nitrogen vacancy with an added oxygen atom near the interface of Si3N4 deposited on the polar faces of GaN, depth 1.2 Å in a-Si3N4 from interface 1 with the Ga face (0001) of GaN by r2SCAN (remark: one site in one model; shallow levels aren't counted) => stable charge state q for E_F anywhere in the GaN band gap 1 e
Mg_Ga near the interface of the SiO2-capped polar faces of GaN, depth 3.5 Å in the GaN, Ga-polar (0001) face against SiO2, interface 1 by TASK (remark: one site in one model; shallow levels aren't counted) => stable charge state q for E_F anywhere in the GaN band gap -1 e